r2SCAN, with a core hole gives orthorhombic MnO₂ [Pbca, No. 61] (element: O) a mean O 1s core-level binding energy from core-hole calculations of 528.28 eV and a range of O 1s core-level binding energies across sites of 0.05 eV.